Calculated properties

cubic Al₄Sb₃As [P4̄3m], boron on the arsenic site, chemically ordered alloy / r2SCAN+rVV10 / net atomic charge of B from Bader analysis, defect charge state 0: -2.78 e / net atomic charge of B from Bader analysis, defect charge state -1: -2.85 e / net atomic charge of B from Bader analysis, defect charge state -2: -2.90 e